First-principles data

* ZrCuSiP in P4/nmm, #129, DFT-r2SCAN optimised crystal structure: DFT-r2SCAN Sharvin conductance per unit area through the (001) plane 0.151 ×10¹⁵ S/m², Sharvin conductance per unit area through the (100) plane 0.279 ×10¹⁵ S/m², Sharvin conductance per unit area through the (110) plane 0.245 ×10¹⁵ S/m², Sharvin conductance per unit area through the (101) plane 0.268 ×10¹⁵ S/m², Sharvin conductance per unit area through the (111) plane 0.242 ×10¹⁵ S/m²
* Bi2Nb3S6 in P63/mcm, r2SCAN structure: LAK Sharvin conductance per unit area through the (0001) plane 0.131 ×10¹⁵ S/m², Sharvin conductance per unit area through the (10-10) plane 0.236 ×10¹⁵ S/m², Sharvin conductance per unit area through the (11-20) plane 0.238 ×10¹⁵ S/m², Sharvin conductance per unit area through the (10-11) plane 0.239 ×10¹⁵ S/m²
* Rh2Si in Pnma, #62, after r2SCAN structural relaxation, unit cell with b < a < c: DFT-PBEsol Sharvin conductance per unit area through the (001) plane 0.599 ×10¹⁵ S/m², Sharvin conductance per unit area through the (100) plane 0.527 ×10¹⁵ S/m², Sharvin conductance per unit area through the (010) plane 0.494 ×10¹⁵ S/m², Sharvin conductance per unit area through the (110) plane 0.501 ×10¹⁵ S/m², Sharvin conductance per unit area through the (101) plane 0.565 ×10¹⁵ S/m², Sharvin conductance per unit area through the (011) plane 0.539 ×10¹⁵ S/m²
* hcp Pb in P63/mmc, #194, DFT-r2SCAN optimised crystal structure: LAK Sharvin conductance per unit area through the (0001) plane 0.889 ×10¹⁵ S/m², Sharvin conductance per unit area through the (10-10) plane 0.823 ×10¹⁵ S/m², Sharvin conductance per unit area through the (11-20) plane 0.797 ×10¹⁵ S/m², Sharvin conductance per unit area through the (10-11) plane 0.874 ×10¹⁵ S/m²
* Ta2N in P-3m1: LAK (remark: not checked against measurements) Sharvin conductance per unit area through the (0001) plane 0.932 ×10¹⁵ S/m², Sharvin conductance per unit area through the (10-10) plane 0.704 ×10¹⁵ S/m², Sharvin conductance per unit area through the (11-20) plane 0.706 ×10¹⁵ S/m², Sharvin conductance per unit area through the (10-11) plane 0.761 ×10¹⁵ S/m², average Sharvin conductance per unit area over all plane orientations 0.778 ×10¹⁵ S/m²
* orthorhombic Mo2NiB2, relaxed using the r2SCAN functional, a the shortest axis and c the longest: DFT-r2SCAN Sharvin conductance per unit area through the (001) plane 0.434 ×10¹⁵ S/m², Sharvin conductance per unit area through the (100) plane 0.422 ×10¹⁵ S/m², Sharvin conductance per unit area through the (010) plane 0.456 ×10¹⁵ S/m², Sharvin conductance per unit area through the (110) plane 0.448 ×10¹⁵ S/m², Sharvin conductance per unit area through the (101) plane 0.419 ×10¹⁵ S/m², Sharvin conductance per unit area through the (011) plane 0.455 ×10¹⁵ S/m²
* HfIr3B4 in P63/m, #176, DFT-r2SCAN optimised crystal structure: DFT-PBEsol Sharvin conductance per unit area through the (0001) plane 0.528 ×10¹⁵ S/m², Sharvin conductance per unit area through the (10-10) plane 0.287 ×10¹⁵ S/m², Sharvin conductance per unit area through the (11-20) plane 0.286 ×10¹⁵ S/m², Sharvin conductance per unit area through the (10-11) plane 0.488 ×10¹⁵ S/m²
* ScRu3C in Pm-3m, r2SCAN structure: DFT-PBEsol Sharvin conductance per unit area through the (001) plane 0.648 ×10¹⁵ S/m², Sharvin conductance per unit area through the (110) plane 0.587 ×10¹⁵ S/m², Sharvin conductance per unit area through the (111) plane 0.596 ×10¹⁵ S/m²
* ScAu in Pm-3m, r2SCAN structure: r²SCAN with spin–orbit coupling (remark: the lattice has imaginary phonons at 295 K in one or more functionals) Sharvin conductance per unit area through the (001) plane 0.648 ×10¹⁵ S/m², Sharvin conductance per unit area through the (110) plane 0.735 ×10¹⁵ S/m², Sharvin conductance per unit area through the (111) plane 0.788 ×10¹⁵ S/m²
* Ti3Rh5 in Pbam, #55, r2SCAN-optimized geometry with lattice parameters c < a < b: r²SCAN with spin–orbit coupling Sharvin conductance per unit area through the (111) plane 0.381 ×10¹⁵ S/m²
* HfB12 in Fm-3m, #225, DFT-r2SCAN optimised crystal structure: LAK Sharvin conductance per unit area through the (001) plane 0.508 ×10¹⁵ S/m², Sharvin conductance per unit area through the (110) plane 0.582 ×10¹⁵ S/m², Sharvin conductance per unit area through the (111) plane 0.602 ×10¹⁵ S/m²
* Al2Ti in Cmmm, #65, with b the longer of the a and b axes: TASK (remark: not checked against measurements) Sharvin conductance per unit area through the (111) plane 0.416 ×10¹⁵ S/m², average Sharvin conductance per unit area over all plane orientations 0.399 ×10¹⁵ S/m²